Calculated properties

compound; symmetry; method; result
MgCu5; P-62m; HSE06; formation enthalpy 0.0 eV per atom
CuAgB2S4; I-4, No. 82; r²SCAN; formation enthalpy -0.4 eV per atom
AgAlSeTe; Cc, No. 9; r²SCAN; total (electronic + ionic) dielectric constant 9
LaY5Al4; P4/mmm, No. 123; mBEEF; electronic DOS in a window of about ±0.2 eV centered on the Fermi energy 0.541 states/eV per atom